First-principles data

β-Si3N4(0001) with NH2 and NH coverages of 6.0 and 6.0 nm⁻², etch step (*N)2(*NH)SnF + HF(g) → (*N)2SnF2···*NH2 (HF adding across the Sn-N back bond (to *NH); Sn in place of the reacting Si atom), 1.50 nm² supercell
functional: r2SCAN+rVV10
remark: the saddle may be that of another motion; so low a frequency is only rough
lower bound on the magnitude of the TS imaginary frequency: 52 cm^-1

hydrogen-terminated germanium (110) with one Ge-H bond per top-layer atom, etch step (*Ge)(*GeH)2GeH + H2O(g) + H2O(g) → (*Ge)(*GeH)GeH(OH) + *GeH2 + H2O(g) (H2O breaking the Ge-Ge chain bond, with a second H2O as the proton's relay), 1.36 nm² supercell
functional: r2SCAN+rVV10
lower bound on the magnitude of the TS imaginary frequency: 544 cm^-1

α-cristobalite SiO2(101) surface with 4.9 single silanols/nm², etch step (*O)2ZrF2 + HF(g) + H2O(g) → (*O)ZrF3···*OH + H2O(g) (HF adding across the Zr-O back bond, with H2O as the proton's relay; once the site has reacted with 1 HF; Zr in place of the reacting Si atom; the site also has a dative bond to *OH), 1.63 nm² supercell
functional: r2SCAN+rVV10
remark: so low a frequency is only rough
lower bound on the magnitude of the TS imaginary frequency: 41 cm^-1

bare a-InGaZnO4, etch step CF3I(g) → CF3 (on 1 O) + I (on 2 Zn) (CF3I breaking its C-I bond), 1.16 nm² supercell
functional: r2SCAN+rVV10
remark: one patch of a glass that a learned potential made; so low a frequency is only rough
lower bound on the magnitude of the TS imaginary frequency: 195 cm^-1

Si(100)-(2×1), with one H on each dimer atom, etch step (*Ge)(*Si)(*SiH)SiF + HF(g) + H2O(g) → (*Ge)(*Si)SiF2 + *SiH2 + H2O(g) (HF breaking the Si-Si dimer bond, with H2O as the proton's relay; Ge in place of one of the site's Si neighbours), 1.18 nm² cell
functional: r2SCAN+rVV10
minimum possible magnitude of the TS imaginary frequency: 375 cm^-1

clean GaP(110) surface, reaction Bi (adatom) + P (top layer) → Bi (top layer) + P (adatom) (an adatom's exchange into the top layer), surface cell area 1.25 nm²
functional: r2SCAN+rVV10
lower bound on ν_imag at the transition state: 102 cm^-1

Si0.5Ge0.5(100) 2×1 with a single H bonded to each dimer atom, etch step (*Si)2GeF2 + HF(g) + H2O(g) → (*Si)GeF3 + *SiH + H2O(g) (HF breaking the Ge-Si back bond, with H2O as the proton's relay; once the site has reacted with 1 HF), initial bond lengths at one Ge site: Ge–F 1.74 and 1.76 Å, Ge–Si 2.39 and 2.39 Å, cell area 1.22 nm²
functional: r2SCAN+rVV10
remark: one random arrangement of the alloy
minimum possible magnitude of the TS imaginary frequency: 917 cm^-1

amorphous HfO2 surface with an OH density of 6.7 nm⁻², reaction APTES → C9H22NO3Si* + H* (by N-H scission; APTES = (3-aminopropyl)triethoxysilane), 1.19 nm² surface unit cell
functional: r2SCAN+rVV10
remark: an unconfirmed saddle; one patch of a glass that a learned potential made
lower bound on ν_imag of the transition state: 123 cm^-1

clean Si0.75Ge0.25(001)-2×1, strained to the lattice of Si (−1.0%), reaction B (adatom) + Si (top layer) → B (top layer) + Si (adatom) (an adatom's exchange into the top layer), 2.36 nm² cell
functional: r2SCAN+rVV10
remark: one random arrangement of the alloy
lower bound on ν_imag at the transition state: 208 cm^-1

amorphous TiO2 surface with an OH density of 4.1 nm⁻², reaction Ru(PhEt)(Et-chd) → Ru(PhEt)* + Et-chd (Ru(PhEt)(Et-chd) = (1-ethyl-1,4-cyclohexadiene)(ethylbenzene)ruthenium), 1.46 nm² surface unit cell
functional: r2SCAN+rVV10
remark: its electronic state is in doubt; may be too low, as electrons probably enter the slab's coarsely sampled conduction band; one patch of a glass that a learned potential made
lower bound on ν_imag of the transition state: 47 cm^-1

amorphous Si2N2O surface with 1.7 NH2/nm², 3.4 OH/nm² and 3.4 NH/nm², etch step (*NH)2(*O)Si(OH) + HF(g) + HF(g) → (*NH)2(*O)SiF + HF(g) + H2O(g) (HF replacing OH, with a second HF as the proton's relay), Si site, starting coordination 2 O (1.62, 1.66 Å) + 2 N (1.70, 1.73 Å), rupture of the 1.62 Å bond, lateral cell area 1.18 nm²
functional: r2SCAN+rVV10
remark: one patch of a glass that a learned potential made; one site of one small amorphous model; the saddle covers only a later part of the step; the surface is metastable, as it has a lower form; so low a frequency is only rough
lower bound on the magnitude of the TS imaginary frequency: 136 cm^-1

bare a-Al2O3, reaction HfCl4 → HfCl3* + Cl* (dissociative adsorption), 1.11 nm² surface cell
functional: r2SCAN+rVV10
remark: one patch of a glass that a learned potential made; so low a frequency is only rough
lower bound on the magnitude of the TS imaginary frequency: 49 cm^-1

bare (100) surface of MgO, etch step *OH + *OH → *O + H2O(g) (H2O forming from OH and a neighbouring OH; once the site has reacted with 2 HBr), 1.41 nm² supercell
functional: r2SCAN+rVV10
remark: the saddle covers only a later part of the step; so low a frequency is only rough
lower bound on the magnitude of the TS imaginary frequency: 87 cm^-1

clean Si(001)-2x1, Sb top layer, reaction Si (adatom) + Sb (top layer) → Si (top layer) + Sb (adatom) (an adatom's exchange into the top layer), surface cell area 2.36 nm²
functional: r2SCAN+rVV10
lower bound on ν_imag at the transition state: 77 cm^-1

GaN(10-10) surface with one OH on every surface Ga atom and one H on every surface N atom, etch step *Ga + *OH + HF(g) → *Ga-F + H2O(g) (HF turning OH into H2O), 0.99 nm² supercell
functional: r2SCAN+rVV10
remark: so low a frequency is only rough
lower bound on the magnitude of the TS imaginary frequency: 161 cm^-1

clean (110) facet of W, reaction C6H6N* + H2O → aniline + OH* at a full inhibitor layer of aniline (bound by aniline → C6H6N* + ½ H2; 2.0 per nm²), 1.48 nm² surface unit cell
functional: r2SCAN+rVV10
remark: the saddle covers only part of the step; the top comes before the co-reactant splits
lower bound on ν_imag of the transition state: 90 cm^-1
ΔZPE‡ relative to the separated reactants: 0.04 eV

bare wurtzite ZnO(10-10), etch step COF2(g) → COF (on 1 O and 1 Zn) + F (on 2 Zn) (COF2 breaking its C-F bond), 1.34 nm² cell
functional: r2SCAN+rVV10
remark: the saddle covers only a later part of the step; so low a frequency is only rough
lower bound on the magnitude of the TS imaginary frequency: 154 cm^-1

F-terminated TiN(111) (a full F monolayer on the sites of the next N layer), reaction Ru(tmm)(CO)3 → Ru(tmm)(CO)2* + CO (Ru(tmm)(CO)3 = tricarbonyl(trimethylenemethane)ruthenium), 0.93 nm² surface unit cell
functional: r2SCAN+rVV10
lower bound on ν_imag of the transition state: 50 cm^-1
ΔZPE‡ relative to the separated reactants: -0.06 eV

m-ZrO2(-111) hydroxylated with 4.5 bridging OH nm⁻², reaction O-H* + HfCpCl3 → O-Hf(C5H5)Cl2* + HCl (HfCpCl3 = trichloro(cyclopentadienyl)hafnium), 1.33 nm² surface unit cell
functional: r2SCAN+rVV10
remark: an unconfirmed saddle
lower bound on ν_imag of the transition state: 64 cm^-1